Computed values

HfMnInS3 (space group Cmcm), neutral S vacancy (4-fold site), 36-atom cell, chemical potentials of the pure elements by DFT (PBEsol) (remark: not the ground state) => defect formation enthalpy ΔH_f 3.24 eV
Hf2CuAs4 (space group P-4m2), neutral Cu vacancy, 28-atom cell, chemical potentials of the pure elements by PET-MAD-S 1.6 (machine-learned potential) => defect formation enthalpy ΔH_f 0.62 eV
polonium monosulfide (space group P1), neutral Po vacancy (1-fold site), S-rich environment, 24 atoms per supercell by DFT (PBEsol) (remark: doubtful: a label or description may not fit the structure that was computed) => defect formation enthalpy ΔH_f 1.19 eV
CdHg6ZnS8 (space group P-42m), neutral S vacancy (next to 3 Hg and 1 Zn), 32-atom cell, chemical potentials of the pure elements by r²SCAN+SOC (remark: doubtful: it includes the strain energy of another functional's geometry) => defect formation enthalpy ΔH_f 1.76 eV
BaGa4O7 (space group C2/c), neutral Ga vacancy (site 2 of 2), 24-atom cell, chemical potentials of the pure elements by r2SCAN meta-GGA => defect formation enthalpy ΔH_f 10.09 eV
scandium antimonide (space group P6_3/mmc), neutral Ar in an interstitial position, Sb-rich environment, 32 atoms per supercell by r²SCAN+SOC (remark: doubtful: it includes the strain energy of another functional's geometry) => defect formation enthalpy ΔH_f 6.68 eV
Pd5Se8 (space group I-4m2), neutral antisite Pd on the Se sublattice (3-fold site), Pd-rich environment, 26 atoms per supercell by HSE06 hybrid DFT (remark: doubtful: it includes the strain energy of another functional's geometry) => defect formation enthalpy ΔH_f -0.12 eV
Sc2Rh5AlB2 (space group P4/mbm), neutral Sc vacancy, 40-atom cell, from the pure elements by LAK (remark: doubtful: it includes the strain energy of another functional's geometry) => defect formation enthalpy ΔH_f 3.22 eV
Cr4AlTe8 (space group F-43m), neutral Cr vacancy, 26-atom cell, from the pure elements by HSE06 hybrid DFT (remark: doubtful: it includes the strain energy of another functional's geometry) => defect formation enthalpy ΔH_f 3.06 eV
Pb7SnS8 (space group P4/mmm), neutral Pb vacancy (site 1 of 4), 32-atom cell, from the pure elements by MACE-MPA-0 (machine-learned potential) => defect formation enthalpy ΔH_f 1.65 eV
Ti4TaRu3Cu2 (space group Cm), neutral antisite Ta on the Ti sublattice (site 4 of 4), 30-atom cell, chemical potentials of the pure elements by HSE06 hybrid DFT (remark: doubtful: it includes the strain energy of another functional's geometry) => defect formation enthalpy ΔH_f 0.68 eV
Y5AgZn2 (space group Fmmm), neutral antisite Zn on the Ag sublattice, 32-atom cell, chemical potentials of the pure elements by r²SCAN+SOC (remark: doubtful: it includes the strain energy of another functional's geometry) => defect formation enthalpy ΔH_f -0.11 eV
Zn3GaAlN4 (space group Cc), neutral antisite Zn on the Ga sublattice, 36-atom cell, chemical potentials of the pure elements by DFT (PBEsol) => defect formation enthalpy ΔH_f 1.97 eV
MgZn5S5Se (space group P3m1), neutral antisite Se on the S sublattice (site 5 of 5), 48-atom cell, chemical potentials of the pure elements by r²SCAN+rVV10 => defect formation enthalpy ΔH_f 0.43 eV
InGa4As4Sb (space group Cm), neutral As vacancy (site 4 of 4), 30-atom cell, chemical potentials of the pure elements by mBEEF (remark: doubtful: it includes the strain energy of another functional's geometry) => defect formation enthalpy ΔH_f 3.76 eV
Y2AuZn3Ga4 (space group P-4m2), neutral C in an interstitial position, 30-atom cell, chemical potentials of the pure elements by DFT (PBEsol) => defect formation enthalpy ΔH_f 2.53 eV